Computed values

bixbyite indium oxide, Zr dopant on an In site paired with a Mg dopant on an In site, charge +1, spin 1/2, on the In site with 6 O at a mean 2.18 Å and the In site with 6 O at a mean 2.19 Å, about C1 symmetry, nucleus: In with 5 O at 2.09 to 2.19 Å, 2.58 Å from the atom with the most spin by r2SCAN on HSE06 geometries (remark: the isotropic part lacks core polarization) => isotropic ¹¹⁵In hyperfine coupling a -201 MHz, axial ¹¹⁵In hyperfine coupling b (A∥ = a + 2b) 1.52 MHz